CuZrP2 (copper zirconium phosphide) (P4/nmm) | MS2 | formation energy -0.79 eV/atom
ScSbSeTe2 (C2/m) | rVV10 | formation energy -0.79 eV/atom
V2MnRu2Ir intermetallic (I4/mmm) | HSE06 (remark: not the ground state) | formation energy -0.50 eV/atom
Mg2V2Zr intermetallic (I4/mmm) | r2SCAN (remark: not the ground state; doubtful) | formation energy 0.35 eV/atom
Pt3Au6Zn2Hg intermetallic (Cmm2) | HSE06 | formation energy -0.17 eV/atom
CuPd2Al4 (Cmmm) | r²SCAN+SOC | formation energy -0.59 eV/atom
SrCaAgP (strontium calcium silver phosphide) (F-43m) | r2SCAN | formation energy -0.72 eV/atom
Lu2NbBiO8 (lutetium niobium bismuth oxide) (C2) | SevenNet-0 (machine-learned potential) | formation energy -2.59 eV/atom
Sc2TiNb3Mo3Ga3 (Cmm2) | r2SCAN | formation energy -0.31 eV/atom
BaCl4F4Sr3 (I4mm) | HSE06 | formation energy -3.29 eV/atom
BrCl2Y (P1) | r²SCAN+D3(BJ) | formation energy -2.58 eV/atom
SnHfO4 (tin hafnium oxide) (Pmmm) | WC (remark: doubtful: it includes the strain energy of another functional's geometry) | formation energy -2.63 eV/atom
Ga5PAs2Sb2 (R3m) | HSE06 (remark: doubtful: it includes the strain energy of another functional's geometry) | formation energy -0.33 eV/atom
Na2Mg2Si2O7 (P-31m) | LDA (remark: doubtful: it includes the strain energy of another functional's geometry) | formation energy -2.96 eV/atom
Mg2AgAlSe4 (I-42m) | PBEsol | formation energy -0.90 eV/atom
C2GeSi5 (Amm2) | PET-OMAD-S (machine-learned potential) | formation energy 0.27 eV/atom
Ba4CaS5 (barium calcium sulfide) (R-3m) | MACE-MPA-0 (machine-learned potential) | formation energy -2.07 eV/atom
Ti2NbMoN4 (titanium niobium molybdenum nitride) (P-6m2) | r2SCAN | formation energy -1.28 eV/atom
KNaIn2Si2 (P4mm) | r²SCAN+SOC | formation energy -0.03 eV/atom
PdCuZnAl (P4mm) | PET-OMat-S (machine-learned potential) | formation energy -0.45 eV/atom
TiMoSi4C6 (Pmm2) | MS1 | formation energy 0.01 eV/atom
LaGaSe2 (lanthanum gallium selenide) (Pm) | mBEEF (remark: doubtful: it includes the strain energy of another functional's geometry) | formation energy -1.45 eV/atom
LaCoAs (lanthanum cobalt arsenide) (I41md) | PBEsol | formation energy -0.88 eV/atom
Eu2BiSb2 (europium bismuth antimonide) (Immm) | MACE-MPA-0 (machine-learned potential) | formation energy -0.82 eV/atom
InTe (Fmm2) | LDA (remark: doubtful: it includes the strain energy of another functional's geometry) | formation energy -0.27 eV/atom; vs lab value: InTe (I4/mcm): formation enthalpy -17.2 kcal/mol (298 K)
Ca2CdSi (calcium cadmium silicide) (Fm-3m) | PET-OMAD-S (machine-learned potential) | formation energy -0.38 eV/atom
NiPtGe (nickel platinum germanide) (F-43m) | RPA@r²SCAN | formation energy -0.26 eV/atom
O3SbSr (R-3) | BLYP (remark: doubtful: it includes the strain energy of another functional's geometry) | formation energy -1.97 eV/atom
Mo3Rh2Ni intermetallic (P-6m2) | MACE-MPA-0 (machine-learned potential) | formation energy -0.01 eV/atom
MoCu2Ag (P4/mmm) | HSE06 (remark: doubtful: it includes the strain energy of another functional's geometry) | formation energy 0.27 eV/atom
PtNiCuAl3 intermetallic (P3m1) | vdW-DF-C09 | formation energy -0.63 eV/atom
C4Ge2HfTi (P3m1) | MS0 | formation energy 0.21 eV/atom